Simulation summary

compound, space group, system, functional, remark, result
gaseous P(OMe), -, name: methoxophosphorus, ωB97M-V//ωB97X-D3(BJ), not checked against measurements, vertical IE 8.14 eV; adiabatic ionization potential 7.79 eV; vertical first electron affinity 0.57 eV; adiabatic electron affinity 0.70 eV; first VDE of the corresponding monoanion 0.79 eV
amorphous Ga-Zn mixed oxide with a molar Ga-to-Zn ratio of 5:1, -, "Ga atom (bonded to 5 O; 3.98 Å from the defect) at an O vacancy holding one H (charge +1; as H on metal; the missing O was bonded to 3 Ga; nearest metals Ga at 2.0 Å, Ga at 2.4 Å, Ga at 2.5 Å, Ga at 3.1 Å and Zn at 3.5 Å)", HSE06 on r2SCAN geometries, "such values missed their lab check; a learned potential made the glass; the sign means little, as η is near 1", ⁷¹Ga quadrupolar coupling constant C_Q 12.0 MHz
the reaction BHN(CH3)2* → BN(CH3)2* + H* on Mo(111), -, -, harmonic transition-state theory on RPBE//rev-vdW-DF2, -, log10(k_f/s⁻¹) at 200 °C 11.5; log10(k_f/s⁻¹) at 300 °C 11.8; log10(k_f/s⁻¹) at 400 °C 12.0; base-10 logarithm of the per-site reverse rate constant in s⁻¹ at 300 °C and unit coverages 9.6
"HfO2:(Sc,Ta) in the polar Pca2₁ phase, on 12.5% and 12.5% of cation sites respectively", -, "stress-free, one Hf24Sc4Ta4O64 SQS, homogeneous ferroelectric reversal, oxygen shifting across the cation planes via the Pbcm phase", r²SCAN, not checked against measurements, "polarization reversal barrier 167.9 meV per formula unit; ΔE(reversed − initial), same dopant site occupancy 1.0 meV per formula unit; spontaneous polarization P_s (half the switched charge along c) 69.9 μC cm⁻²"
H-covered 3C-SiC(001)-2×1, -, "band of the bend of SiH bonded to two C and Si (the lower in wavenumber of 2 such; one mode per cell) at the reacting site before the step CH3(g) + H* → CH4(g) (at a surface Si atom), 1.5 nm² supercell", r2SCAN+rVV10, "less sure, as it couples to atoms that were held", "ω_harm 657 cm⁻¹; harmonic freq. (deuterated, H → D) 503 cm⁻¹"
"GaN (wurtzite), Ca content 16.7% and Hf content 16.7% of cation sites", -, "(0001) film, ε_xx = ε_yy = 0%, single SQS cell (Ga32Ca8Hf8N48), single ferroelectric domain", r2SCAN+rVV10, not checked against measurements, elastic stiffness coefficient c11 (Voigt notation) 248 GPa; elastic stiffness coefficient c12 (Voigt notation) 126 GPa; elastic stiffness coefficient c13 (Voigt notation) 113 GPa; elastic stiffness coefficient c33 (Voigt notation) 222 GPa; elastic stiffness coefficient c44 (Voigt notation) 66 GPa
W, No. 229, "midpoint of the 1/2[1-11](110) slip path, in a short simulation cell", PBEsol on r2SCAN geometries, not checked against measurements, γ_GSF 1829 mJ/m²
the gas-phase dissociative ionization e⁻ + BH(OMe)2 → B(OMe)2⁺ + H + 2 e⁻, -, -, r2SCAN-D4//ωB97X-D3(BJ), not checked against measurements, minimum energy thermochemically required for the reaction at 0 K 10.52 eV
gaseous Pd(PF3), -, name: (trifluorophosphine)palladium, ωB97M-V//ωB97X-D3(BJ), -, Pd 4d contribution to the orbital from which the electron is removed in vertical ionisation 64 %; P 3s contribution to the orbital from which the electron is removed in vertical ionisation 11 %; P 3p contribution to the orbital from which the electron is removed in vertical ionisation 9 %; Pd 5s contribution to the orbital from which the electron is removed in vertical ionisation 7 %; F 2p contribution to the orbital from which the electron is removed in vertical ionisation 4 %; proportion of the orbital vacated on vertical ionisation lying outside the occupied shells of the free atoms 4 %
glassy Ga2O3, -, "Ga atom (bonded to 4 O; to 5 O without the defect; 3.80 Å from the defect) at an O vacancy (charge +2; the missing O was bonded to 3 Ga; nearest metals Ga at 2.1 Å, Ga at 2.4 Å, Ga at 3.0 Å, Ga at 3.2 Å and Ga at 3.5 Å)", HSE06 on r2SCAN geometries, such values missed their lab check; a learned potential made the glass; the structure isn't a minimum in HSE06; includes a lasting rearrangement of the glass, ⁷¹Ga quadrupolar coupling constant C_Q 24.7 MHz
NH3* + I* → NH2* + HI* on RhAl(110) (Al/Rh termination), -, -, rev-vdW-DF2, this method missed its lab check, activation barrier with respect to the separately adsorbed reactants 1.78 eV
Mg substituting for Ga paired with O substituting for N at the 180° domain wall on (21-30) in wurtzite GaN, -, "IDB* with kinks 2.5 u.c. apart, migration step = shift of the existing kinks, q = 0, r_1 = (0.333, 0.667, 0), r_2 = (-0.333, 0.333, 0) (fractional, nonpolar parent cell), A_wall = 87 Å² per defect", r2SCAN+rVV10, -, "d_min(Mg) at the lowest-energy domain-wall site 2.00 Å; net atomic charge of Mg from Bader analysis, most stable site at the DW 1.70 e; d_min(O) at the lowest-energy domain-wall site 1.92 Å; net atomic charge of O from Bader analysis, most stable site at the DW -1.42 e; min. Mg bond length (preferred domain) 2.01 Å; Mg Bader charge in the more stable domain 1.70 e"
bare (110) face of RuAl, -, "C atom (bonded to H and 2 C, and to Ru of the surface; one of 3 alike) of intact adsorbed pyridine, coverage = 1.00/nm2", RPBE ΔSCF on r2SCAN+rVV10 geometries, "its lab check passed, but had no case like this", binding energy E_b of the carbon 1s level with respect to the Fermi energy after calibration to one experimental line 284.19 eV
gas-phase dissociative ionization e⁻ + Ir(EtCp)(C2H4)2 → Ir(C2H4)2 + EtCp⁺ + 2 e⁻, -, -, r2SCAN-D4//ωB97X-D3(BJ), not checked against measurements; a ground state's spin is unsure, minimum energy thermochemically required for the reaction at 0 K 11.35 eV
wurtzite ZnO doped with 16.7% Be on the cation sites, -, "unstressed, disorder represented by a single Zn40Be8O48 quasirandom cell", r2SCAN+rVV10, -, mean Z* of Zn normal to the c axis 2.05 e; average cc component of the Born effective charge tensor of Zn 2.11 e; mean Z* of Be normal to the c axis 1.95 e; average cc component of the Born effective charge tensor of Be 1.97 e; mean Z* of O normal to the c axis -2.03 e; average cc component of the Born effective charge tensor of O -2.09 e
WO2⁺ formation from gas-phase WO3 (e⁻ + WO3 → WO2⁺ + O + 2e⁻), -, -, B2GP-PLYP-D3(BJ)//ωB97X-D3(BJ), not checked against measurements, minimum energy thermochemically required for the reaction at 0 K 14.93 eV
Ti–O bond cleavage in TiF3-OTi(OH)3 (a cluster model of TiO2) by F⁻ in aqueous solution, -, "3 additional explicit water molecules, 1 M etchant, pathway in which the metal first binds the incoming group", r2SCAN-D4/SMD//B3LYP-D4, "this method missed its lab check; the change with temperature is unreliable; the metal has fewer neighbors than in many solids, so may react far more easily than its film; the metal may hold too few waters; ωB97M-V's barriers on metals are below measured ones; forms with a further bridge, which can be much lower, were left out", decadic logarithm of the Eyring–Polanyi rate per bond in s⁻¹ at 80 °C with etchant at 1 mol dm⁻³ 6.2
Rh(Me-amd)(CO)2 adsorbed on Rh(111), -, "Me-amd: N,N'-dimethylacetamidinate", rev-vdW-DF2, -, change in zero-point energy upon adsorption -0.03 eV; net atoms-in-molecules (AIM) charge of the adsorbate -0.27 e; adsorption-induced work function shift Δφ for a surface area of 1.57 nm² per adsorbate -0.88 eV; ω_max of the adsorbate (harmonic) 3039 cm⁻¹
amorphous oxide with a metal composition of In:Ga:Zn = 1:3:2, -, "O atom (bonded to 3 Ga at 1.88 to 1.96 Å), defect-free, melt-quenched sample 4", LAK on r2SCAN geometries, such values missed their lab check; a learned potential made the glass, ¹⁷O quadrupolar coupling constant C_Q 4.36 MHz
amorphous In-Ga-Zn oxide (In:Ga:Zn = 10:1:1), -, "O atom (bonded to 4 In; 2.89 Å from the defect) at an O vacancy holding two H (charge 0; as two H on metals; the missing O was bonded to 4 In; nearest metals In at 2.1 Å, In at 2.2 Å, In at 2.3 Å, In at 2.3 Å and In at 3.4 Å)", HSE06 on r2SCAN geometries, such values missed their lab check; a learned potential made the glass, ¹⁷O quadrupolar coupling constant C_Q 1.38 MHz
"adsorbed MoOCl4 on tetragonal MoSi2(112) (Si termination, Si precoverage 16.9 nm⁻²)", -, 1.24 nm² surface supercell, RPBE//rev-vdW-DF2, the same calculation in rev-vdW-DF2 missed its lab check on clean surfaces; the surface itself rearranges; the layer rearranges into a lower form than its reference; the layer has a lower arrangement that the search missed, energy of adsorption (negative = exothermic) -1.14 eV
gas-phase dissociative electron attachment e⁻ + SnMe3(OCH2CF3) → SnMe3 + OCH2CF3⁻, -, -, ωB97M-V//ωB97X-D3(BJ), not checked against measurements, minimum energy thermochemically required for the reaction at 0 K 1.30 eV
gas-phase electron-impact dissociative ionization MoO(NH2) + e⁻ → O⁺ + Mo(NH2) + 2e⁻, -, -, CCSD(T)//ωB97X-D3(BJ), not checked against measurements; a large triples correction; a structure keeps a stray imaginary mode, minimum energy thermochemically required for the reaction at 0 K 20.19 eV
the gas-phase dissociative ionization e⁻ + Sn(SMe)4 → Sn(SMe)3⁺ + SMe + 2 e⁻, -, -, B2GP-PLYP-D3(BJ)//ωB97X-D3(BJ), not checked against measurements, minimum energy thermochemically required for the reaction at 0 K 9.30 eV